Simulation summary

Formula & Symmetry & System & Theory & Remark & Surface energy γ [J m-2] & experiment \\
\hline
Ga2MgPbN4 & No. 121 & (112) surface & r2SCAN & may be polar & 1.47 & - \\
Al5Mn & No. 189 & (11-20) surface & r2SCAN & - & 1.08 & - \\
P4O7Se & No. 2 & (1-10) surface & r2SCAN+rVV10 & - & 0.15 & - \\
Ba2CoH6 & Fm-3m & (111) surface & r2SCAN & - & 0.45 & - \\
LiZn2InSe4 & I-42m & (101) surface & r2SCAN+rVV10 & - & 0.60 & - \\
Al2Ta3Si4 & No. 5 & (010) surface & r2SCAN & - & 2.14 & - \\
PtRhMn6 & No. 123 & (001) surface & r2SCAN & - & 1.82 & - \\
CdCoDy4 & No. 216 & (331) surface, without spin polarization & r2SCAN & - & 1.20 & - \\
FeMnSi2 & No. 4 & (021) surface & r2SCAN & - & 1.91 & - \\
Au3NaO4 & No. 223 & (211) surface & r2SCAN & - & 0.56 & - \\
Co15Mn2Th2 & No. 166 & (11-23) surface & r2SCAN & - & 2.05 & - \\
BiSbTe3 & No. 160 & (11-20) surface & r2SCAN+rVV10 & - & 0.47 & - \\
AlSiCN & No. 31 & (120) surface & r2SCAN & - & 2.59 & - \\
Sn2HgMgP4 & No. 82 & (100) surface & r2SCAN & - & 0.67 & - \\
CoEuGe3 & No. 107 & (213) surface & r2SCAN & - & 1.13 & - \\
Sc11Ru4 & Fm-3m & (100) surface & r2SCAN & - & 1.56 & - \\
V3Si2O8 & No. 64 & (120) surface & r2SCAN & may be polar & 1.57 & - \\
Cd2HgTe2S & No. 36 & (110) surface & r2SCAN+rVV10 & - & 0.31 & - \\
Al2MgSiN4 & No. 121 & (103) surface & r2SCAN & - & 2.90 & - \\
rhombohedral NiPrO3 & - & (10-17) surface & r2SCAN & - & 1.54 & - \\
η-Co3Mo3C & - & (100) surface & r2SCAN & - & 3.10 & - \\
L12 PtFe3 & No. 221 & (100) surface & r2SCAN & - & 2.33 & - \\
SrAlSiN3 & P21 & (100) surface & r2SCAN & - & 1.39 & - \\
TaRu7 & P-6m2 & (10-10) surface & r2SCAN & - & 2.81 & - \\
Ti4MoCo & Amm2 & (102) surface & r2SCAN & - & 2.18 & - \\
alpha-silicon nitride & - & (10-12) surface & r2SCAN & - & 2.94 & Si3N4 (phase not stated): mean surface energy = 1.8 J/m² (clean powder surface) \\
OsNdI & No. 164 & (0001) surface & r2SCAN+rVV10 & - & 0.12 & - \\
Cd5Te4Se & R3m & (11-20) surface & r2SCAN+rVV10 & - & 0.37 & - \\
WC-type molybdenum monocarbide & - & (10-11) surface & r2SCAN & - & 3.52 & - \\
τ-manganese aluminum & - & (201) surface & r2SCAN & - & 1.79 & - \\
Mn5Co6Ga & P-3m1 & (10-11) surface & r2SCAN & - & 2.36 & - \\
RbAuO2 & Cmcm & (100) surface & r2SCAN & - & 0.23 & - \\